DFT results

[r²SCAN] CaZn10In (space group Pmmm, #47): plasma frequency = 6.37 eV, root mean square (RMS) electron velocity on the Fermi surface = 9.51 ×10⁵ m/s, resistivity–mean free path product (ρλ) = 12.4 ×10⁻¹⁶ Ω m², plasma frequency along the direction where it is lowest = 5.82 eV, largest principal value of ωp = 6.81 eV, resistivity–mean free path product along the best axis = 11.2 ×10⁻¹⁶ Ω m²
[r²SCAN] Ca2MgSi2 (space group C2/m, #12): plasma frequency = 1.15 eV, root mean square (RMS) electron velocity on the Fermi surface = 2.44 ×10⁵ m/s, resistivity–mean free path product (ρλ) = 103 ×10⁻¹⁶ Ω m², plasma frequency along the direction where it is lowest = 0.85 eV, largest principal value of ωp = 1.27 eV, resistivity–mean free path product along the best axis = 89.4 ×10⁻¹⁶ Ω m²